Simulation summary

(2×1)-reconstructed Si(100) surface with each dimer atom capped by a single H, band of the antisymmetric C-H stretch of CH2 bonded to C and Si (mixed with the antisymmetric C-H stretch of CH2 bonded to two C; one mode per cell) at the reacting site after the step Si-H* + Si(nPr)Cl3 → Si-Si(nPr)Cl2* + HCl, in-plane cell area of 1.2 nm²
functional: DFT-PBEsol
remark: not checked against measurements; the product may have lower forms; rough, from few k-points
in-plane infrared intensity I_x + I_y per cell: 6.4 km/mol